Within HSE06@PBE, ZnMgSe2 (P63mc, no. 186) is found to have a calculated min. direct gap of 2.491 eV.
Within HSE06@PBE, tetragonal AuCsBr3 is found to have a calculated min. direct gap of 1.338 eV. In the lab, it shows a band gap of 1.6 eV.
Within DFT-LDA, an atomically thin sheet of PbSe (lead selenide) (Cmcm, no. 63) (layer count 2) is found to have a calculated min. direct gap of 0.956 eV. When bulk PbSe (rocksalt, Fm-3m) is measured, the smallest direct gap is 0.29 eV (300 K, direct).
Within DFT (PBEsol), a (100)-oriented PbFCl-type SrFBr surface (film 8.3 angstroms in thickness) is found to have a calculated min. direct gap of 4.366 eV.